Calculated properties

crystal, system, functional, remark, "log10 of the reactive sticking probability at 300 °C, assuming no blocking by the layer"
the reaction NH3* → NH2* + H* on Mo(321) precovered with 1.2 PhEt per nm², "1.67 nm² cell, PhEt: ethylbenzene", harmonic transition-state theory on RPBE//rev-vdW-DF2, any barrier to entering the layer is left out, -4.2